ωB97M-V//r2SCAN+rVV10 run on α-cristobalite SiO2(101) with single silanols (one OH per surface Si) at 4.9 per nm², reaction O-H* + InMe3 → O-InMe2* + CH4 (first ligand exchange), surface cell area 1.63 nm² (remark: r2SCAN+rVV10 missed its lab check on barriers) finished: surface reaction barrier from the adsorbed reactant, E_act = 0.72 eV, transition-state energy relative to the separated reactants = -0.13 eV, reverse reaction barrier relative to the adsorbed product state = 1.89 eV, overall activation energy, largest rise from any state to a later one, with desorption included = 0.72 eV